DFT results

When the T2 (I3) stacking fault on (0001) in Hf [P6<sub>3</sub>/mmc, hexagonal] is calculated with RPBE on r2SCAN geometries (remark: not checked against measurements), the planar fault energy is 341 mJ/m².
We ran r²SCAN on a stack of SiO2 on the polar faces of Al0.25Ga0.75N (interface 2, the N face, (000-1), of Al0.25Ga0.75N against SiO2) (remark: one small model of the interface; the same calculation in HSE06 missed its lab check) and found that its VBM difference, Al<sub>0.25</sub>Ga<sub>0.75</sub>N minus amorphous SiO<sub>2</sub> is 0.57 eV and its conduction-band discontinuity ΔE<sub>c</sub>, amorphous SiO<sub>2</sub> minus Al<sub>0.25</sub>Ga<sub>0.75</sub>N is 2.89 eV.
We ran transition-state theory on r2SCAN+rVV10 on the reaction Cl* + SiHCl3 → H* + SiCl4 on Cl-passivated Si(100)-2×1 with each dimer atom bonded to one Cl (1.18 nm² slab cell, gas phase at 10 Pa) (remark: this method missed its lab check on sticking probabilities) and found that its Arrhenius E<sub>a</sub> of the reaction from the adsorbed state at 250 °C is 1.91 eV, its log10 A (s⁻¹), reaction from the adsorbed state, 250 °C is 11.4, its log10 k<sub>fwd</sub> (k<sub>fwd</sub> in s⁻¹, adsorbed reactant) at 250 °C is -6.9, its base-10 logarithm of the reverse rate coefficient in s⁻¹ at 250 °C is -7.1 and its log10 γ (γ = reaction probability per collision) at 250 °C is -21.3.
We ran B2GP-PLYP-D3(BJ)//ωB97X-D3(BJ) on the gas-phase dissociation SiH3(CH2tBu) → SiH3 + CH2tBu (remark: not checked against measurements) and found that its bond dissociation energy (BDE) at 0 K is 3.56 eV.
We ran CCSD(T)//PBE0-D3(BJ) on the gas-phase reaction InH2(NEtMe) → InH(NEtMe) + H (remark: not checked against measurements) and found that its bond dissociation energy at 298 K (as an enthalpy) is 301.9 kJ mol⁻¹.
We ran PBEsol + Boltzmann transport with electron-phonon scattering on LuCoC2 [Amm2] (axes a < b < c) (remark: the same calculation in r2SCAN missed its lab check) and found that its ρ<sub>ph</sub> along the a axis at 295 K is 22.0 μΩ-cm, its b-axis phonon-limited resistivity at 295 K is 61.4 μΩ-cm, its electron-phonon resistivity at 295 K along [001] is 38.5 μΩ-cm, its phonon-limited electrical resistivity at 295 K from the direction-averaged conductivity is 34.2 μΩ-cm and its EMFP at 295 K (ρλ product / phonon-limited resistivity) is 5.31 nm.
When a two-atom system of uncharged H and Zr in free space (state: lowest found, energy reference: free atoms) is calculated with scalar-relativistic CCSD(T) (remark: not checked against measurements), the interaction energy at a separation of 0.05 Å is 7664.0 eV, the interaction energy at a separation of 0.07 Å is 4800.8 eV, the interaction energy at a separation of 0.1 Å is 2816.3 eV, the interaction energy at a separation of 0.125 Å is 1959.0 eV, the interaction energy at a separation of 0.15 Å is 1423.2 eV and the interaction energy at a separation of 0.2 Å is 825.3 eV.
When an O atom (in C2H7HfO3; bonded to H and Hf; accepting an H bond from O) of the adsorbed product of the step O-Hf(OMe)3* + H2O → O-Hf(OH)(OMe)2* + MeOH (earlier: Hf(OMe)4 monomer binds at O-H and loses OMe as MeOH) on (101)-oriented α-cristobalite SiO<sub>2</sub> with a single-silanol surface concentration of 4.9 × 10¹⁴ cm⁻² (adsorbed at a surface density of 0.61 × 10¹⁴ per cm²) is calculated with HSE06 ΔSCF on r2SCAN+rVV10 geometries (remark: its lab check passed, but had no case like this; the product may have lower forms), the oxygen 1s ionisation energy referred to the adsorbate-free surface's vacuum level after calibration against a single measured line is 537.67 eV and the O 1s core-level shift with respect to the substrate line is -0.28 eV.
When an O atom (bonded to 1 In, 1 Ga and 1 Zn; 2.80 Å from the defect) at interstitial H (charge -1; as H on metal; nearest metals In at 1.9 Å, In at 2.0 Å, Zn at 2.2 Å, Ga at 3.2 Å and Zn at 3.3 Å) in low-density a-InGaZnO<sub>4</sub> model with ρ = 5.53 g·cm⁻³ is calculated with r²SCAN (remark: such values missed their lab check; a learned potential made the glass; usually not the lowest form at this charge), the ¹⁷O quadrupolar coupling constant C_Q is 4.27 MHz and the quadrupolar asymmetry is 0.83.
We ran r2SCAN+rVV10 on rescaled rev-vdW-DF2 geometries on subsurface interstitial H under the Ni-terminated δ-Ni2Si(100) surface (axes b < a < c, 1.9 H atoms/nm², most stable site up to 2.15 Å deep) (remark: the same calculation in rev-vdW-DF2 missed its lab check on pure metals) and found that its relative energy (on-surface hydrogen taken as zero) is 0.90 eV.
We ran ωB97M-V/C-PCM//B3LYP-D4 on aqueous-phase H<sub>3</sub>PO<sub>4</sub> attack on a GeH(GeH<sub>3</sub>)<sub>2</sub>–H cluster representing germanium with cleavage of the Ge–H bond (adduct-free direct pathway, 1 M etchant, 3 added explicit waters) (remark: this method missed its lab check; ωB97M-V's barriers for Ge and SiGe are far above those from measured etch rates) and found that its Gibbs free energy of activation ΔG‡ at 25 °C for the greatest climb from the reactants or any previously reached minimum is 161.2 kJ mol⁻¹ and its log10 of the pseudo-first-order Eyring rate constant per bond in s⁻¹ at 25 °C and 1 mol/L etchant is -15.4.
We ran PBEsol on a 5-atom Ir cluster on monolayer WS2 (unreacted with the surface) (remark: the same calculation in r2SCAN+rVV10 missed its lab check) and found that its energy of the heaped or upright form less the flat-lying form is -1.36 eV.
When one Nb atom on a perfect, vacancy-free 1T-PtSe<sub>2</sub> ML sheet (freestanding) is calculated with HSE06+rVV10 on r2SCAN+rVV10 geometries (remark: the same calculation in r2SCAN+rVV10 missed its lab check; may not be converged), the transition-state energy for penetration relative to the free atom is -4.65 eV.
When the gas-phase reaction Te(NMe2)2 + H2O → Te(NMe2)(OH) + HNMe2 is calculated with PBE0-D3(BJ) (remark: not checked against measurements), the ΔrH(298 K) is 8.7 kJ mol⁻¹ and the reaction entropy ΔS<sub>r</sub> (298 K, 1 bar) is 35 J/(mol K).
We ran binary-encounter-Bethe (BEB) theory on Hartree-Fock orbitals with an ωB97M-V threshold on gaseous As(SiH3) (name: (silyl)arsenic) (remark: not checked against measurements) and found that its Maxwellian electron-impact ionization rate coefficient at T<sub>e</sub> = 2 eV is 5.1e-16 m³/s, its Maxwellian electron-impact ionization rate coefficient at T<sub>e</sub> = 3 eV is 3.4e-15 m³/s, its Maxwellian electron-impact ionization rate coefficient at T<sub>e</sub> = 5 eV is 1.8e-14 m³/s and its Maxwellian electron-impact ionization rate coefficient at T<sub>e</sub> = 10 eV is 7.9e-14 m³/s.
We ran rev-vdW-DF2 on CH3N adsorbed on Cu(111) and found that its adsorbate net charge from Bader charge analysis is -0.66 e, its ΔΦ (after minus before adsorption) at one adsorbate per 0.9 nm² is -0.35 eV and its maximum harmonic vibrational wavenumber of the adsorbate is 2963 cm-1.